{"compound": "cubic Co (cobalt)", "space_group": "Fm-3m", "system": "(110) biaxial strain, ε = +1%", "method": "PBEsol", "magnetic moment per atom [μB per atom]": 1.68, "experimental value": "unstrained Co (fcc, Fm-3m): saturation moment per atom = 1.7 μB (bulk phase value)"}